DFT-PBEsol predicts that Hf4O3N2 (C2/m) has a density of states within about 0.4 eV of the Fermi level of 0.228 states/eV per atom and an energy of mixing from Hf4O5 and Hf4N5 in the I4/m structure of -124.5 meV/atom.

optPBE-vdW gives La3MnRu5Sb6 (Cmm2) (close pair) a density of states within about 0.4 eV of the Fermi level of 0.724 states/eV per atom, a spin polarisation near the Fermi level of -18.54 %, a net spin moment of the cell of 6.119 μB and a largest spin moment on one atom of 3.004 μB.

DFT (r2SCAN) predicts that copper-site rhodium (RhCu) in Cu2CaO3 (Pmmn) (12.5% Rh) has a density of states within about 0.4 eV of the Fermi level of 0.399 states/eV per atom.

HISS predicts that Au2InSb (Pm) has a density of states within about 0.4 eV of the Fermi level of 0.337 states/eV per atom.

DFT (r2SCAN) predicts that a neutral scandium interstitial (Sc_{i}) in ZrSc3O (Pm-3m) (35-atom cell) has a density of states within about 0.4 eV of the Fermi level of 1.050 states/eV per atom.

DFT-PBEsol predicts that a neutral gallium monovacancy (VGa) (next to 3 Al and 9 Ga) in AlGa3Ag (P63mc) (40-atom cell) has a density of states within about 0.4 eV of the Fermi level of 0.357 states/eV per atom.

vdW-DF3-opt1 gives gallium-site mercury (HgGa) in GaCoRuGe (F-43m) (1 in 8) a density of states within about 0.4 eV of the Fermi level of 0.479 states/eV per atom.

hybrid DFT (HSE06) predicts that Mo3NbS3Se5 (Cm) has a density of states within about 0.4 eV of the Fermi level of 0.242 states/eV per atom.